DFT results

- W diffusion along the Rh Σ5(001) twist GB (fcc): RPBE (remark: the same calculation in r2SCAN missed its lab check) W_Rh–V_Rh pair migration barrier along [310] 0.91 eV, W_Rh–V_Rh pair migration barrier along [-130] 0.88 eV, migration energy of the W interstitial or interstitialcy along [310] 0.90 eV, migration energy of the W interstitial or interstitialcy along [-130] 0.92 eV